Computed values

Formula	Space group	Theory	Formation energy [eV/atom]
Cs2SnICl3	Cm	r²SCAN+rVV10	-1.73
LuTiNbO₆	P3, #143	r²SCAN	-3.35
BiBO₃	R3, #146	HSE06	-1.82
Re₂Pt₄Si	P4/mmm, #123	r²SCAN	-0.24
NaCuO₂	Pnma, #62	r²SCAN	-1.14
Rb₂TlBiO₃	P2₁3, #198	r²SCAN+rVV10	-1.36
Cd₅Zr₂Se₄Cl₁₀	P2, #3	r²SCAN+rVV10	-1.49
ordered Ge₀.₅Si₀.₅AsSe	Pnna, #52	r²SCAN+rVV10	-0.26
ThGeSb	P4/nmm	r²SCAN	-0.65
GaNH₂	P3m1, #156	r²SCAN+D4	-0.36
Na₂TaSbO₆	P2₁/c, #14	r²SCAN	-2.33
KTl₂AlF₆	Fm3̄m, #225	r²SCAN	-2.98
Ca₃MgSi₂	Pmc2₁, #26	r²SCAN+rVV10	-0.52
shandite-type Ni₃Pb₂Se₂	-	r²SCAN	-0.27
CsPb₂Ta₃O₁₀	P4/mmm, #123	r²SCAN	-2.61
TcPtB	P-3m1	PBEsol	-0.29